Simulation summary

substrate-free TiO₂ film (tetragonal rutile, P42/mnm) with (110) orientation and 6 layers of cations, 2×1 cell with bare faces: 1 Ca substituted for Ti, 1 V_O, 38 Å² cell, dopant layer = 2nd cation layer from the surface / r²SCAN+rVV10 (remark: this method missed its lab check; includes a move of the O vacancy to the surface) / E_seg(Ca) vs. slab center, negative means segregation is favored 0.093 eV per Ca